First-principles data

Within DFT-PBEsol, cubic Cs$_{3}$TaS$_{4}$ (I$\bar{4}$3m) is found to have a lowest optical phonon frequency at Γ (imaginary shown as negative) of 26.50 1/cm, a mean electronic dielectric constant ε$_{∞}$ of 3.664, a polarization-averaged long-wavelength refractive index of 1.914 and an optical anisotropy Δn (n$_{e}$ − n$_{o}$) of 0.000.
Within DFT-PBEsol, monoclinic Cu$_{2}$MgSiSe$_{2}$Te$_{2}$ (C2) is found to have a lowest optical phonon frequency at Γ (imaginary shown as negative) of 47.82 1/cm.
Within DFT-HSE06, tetragonal Ir$_{2}$InPb (P4/mmm) is found to have a lowest optical phonon frequency at Γ (imaginary shown as negative) of 58.52 1/cm.
cubic Hf$_{3}$In (Pm$\bar{3}$n) (6 GPa) was studied in MACE-MPA-0 (machine-learned potential), where its lowest optical phonon frequency at Γ (imaginary shown as negative) equals 76.96 1/cm.
Within DFT-r2SCAN, orthorhombic NaS$_{3}$ (Imm2) is found to have a lowest optical phonon frequency at Γ (imaginary shown as negative) of 100.6 1/cm.
Within DFT-PBEsol, tetragonal RuPt$_{3}$ (P4/mmm) is found to have a lowest optical phonon frequency at Γ (imaginary shown as negative) of 86.17 1/cm.
Within PET-OMat-S (machine-learned potential), trigonal SrAgZn$_{2}$Si$_{2}$ (P$\bar{3}$m1) is found to have a lowest optical phonon frequency at Γ (imaginary shown as negative) of 69.17 1/cm.
Within DFT (LDA), orthorhombic Al$_{2}$In$_{2}$N$_{2}$PAs (Pmm2) ((100)-plane biaxial strain: +2%) is found to have a lowest optical phonon frequency at Γ (imaginary shown as negative) of 84.52 1/cm.
Within DFT-r2SCAN, cubic InSnAs (F$\bar{4}$3m) is found to have a lowest optical phonon frequency at Γ (imaginary shown as negative) of 39.48 1/cm.
orthorhombic Cs$_{2}$VI$_{3}$F (Immm) was studied in PET-OMat-S (machine-learned potential), where its lowest optical phonon frequency at Γ (imaginary shown as negative) equals 27.63 1/cm.
Within PET-OMat-S (machine-learned potential), Ca2VO4 (I4/mmm) is found to have a lowest optical phonon frequency at Γ (imaginary shown as negative) of 76.41 1/cm.
Within DFT-PBEsol, tetragonal PtS (P4$_{2}$/m) (-4.5% strain applied along the [110] axis) is found to have a lowest optical phonon frequency at Γ (imaginary shown as negative) of 71.46 1/cm.